First-principles data

Task: estimate the PET-MAD-S 1.6 (machine-learned potential) result for HfAs (P4/nmm, tetragonal).
Answer: softest optical mode frequency at q = 0 (negative if unstable) 67.47 cm^-1